Computed values

1. CrW₂TiN₄ (P3m1), (0001)-plane biaxial strain: -1.2%: r2SCAN meta-GGA lattice parameter a 2.804 Å, lattice parameter c 22.17 Å, mass per unit volume 11.52 g/cm3, mean nearest-neighbour distance 2.112 Å, minimum distance from Cr to its nearest neighbors 2.021 Å, maximum first-shell bond length around chromium 2.109 Å